YSc2Al2N5 (C2/m, monoclinic) was studied in GGA-PBEsol (remark: doubtful: the cell and its end members may not have kept one structure), where its enthalpy of mixing ΔH_mix from the I4/m end members YSc4N5 and YAl4N5 equals 67.51 meV atom⁻¹.